1. hexagonal KTi6Sb8 in #191: r²SCAN crystallographic density Dx 5.57 g/cc, decomposition energy (negative if stable) 41 meV/atom, energy of cohesion 3.79 eV/atom, density of states at the Fermi level 0.53 per eV per atom
2. rhombohedral AgHg(BF4)F6 in #148: r2SCAN+rVV10 crystallographic density Dx 5.22 g/cc, decomposition energy (negative if stable) 12 meV/atom, energy of cohesion 3.18 eV/atom
3. tetragonal Co8IrPt23 in #123: r²SCAN crystallographic density Dx 18.70 g/cc, decomposition energy (negative if stable) 38 meV/atom, energy of cohesion 5.58 eV/atom, density of states at the Fermi level 0.82 per eV per atom
4. tetragonal CsY10O10 in #139: r2SCAN+rVV10 crystallographic density Dx 3.96 g/cc
5. orthorhombic CuMoS3 in #26: r²SCAN crystallographic density Dx 3.91 g/cc, decomposition energy (negative if stable) 150 meV/atom, energy of cohesion 4.23 eV/atom
6. MgNiTe in F-43m: r2SCAN+rVV10 crystallographic density Dx 6.36 g/cc, decomposition energy (negative if stable) 194 meV/atom, energy of cohesion 3.57 eV/atom, density of states at the Fermi level 0.01 per eV per atom
7. orthorhombic Ca3Mg21Ti4O32 in #65: HSE crystallographic density Dx 3.52 g/cc, decomposition energy (negative if stable) 83 meV/atom
8. orthorhombic InSb3S6 in #36: r2SCAN+rVV10 crystallographic density Dx 4.28 g/cc, decomposition energy (negative if stable) 107 meV/atom, energy of cohesion 3.28 eV/atom
9. orthorhombic Mg12Ni23VO36 in #38: r2SCAN+U crystallographic density Dx 5.68 g/cc, decomposition energy (negative if stable) 19 meV/atom
10. Hf3Zr3Mo4N6S8Br4F2 in P3: r²SCAN crystallographic density Dx 5.44 g/cc, decomposition energy (negative if stable) 21 meV/atom, energy of cohesion 5.64 eV/atom
11. rhombohedral TiTaIr3Pt3 in #166: GGA-PBEsol crystallographic density Dx 19.63 g/cc, decomposition energy (negative if stable) 49 meV/atom, density of states at the Fermi level 0.49 per eV per atom
12. orthorhombic NaNi2AlO6 in #62: r2SCAN+U+rVV10 crystallographic density Dx 4.82 g/cc, decomposition energy (negative if stable) 54 meV/atom
13. orthorhombic Ti3Sn4OsO16 in #47: r2SCAN+rVV10 crystallographic density Dx 6.54 g/cc, decomposition energy (negative if stable) 40 meV/atom, energy of cohesion 5.79 eV/atom
14. triclinic Bi6Mg26Th4O43 in #2: r2SCAN+U crystallographic density Dx 6.20 g/cc, decomposition energy (negative if stable) 52 meV/atom
15. orthorhombic Sc2CoGe6 in #38: r²SCAN crystallographic density Dx 6.15 g/cc, decomposition energy (negative if stable) 64 meV/atom, energy of cohesion 4.38 eV/atom, density of states at the Fermi level 0.41 per eV per atom
16. triclinic Na2Fe3O6 in #2: r2SCAN+U+rVV10 crystallographic density Dx 4.11 g/cc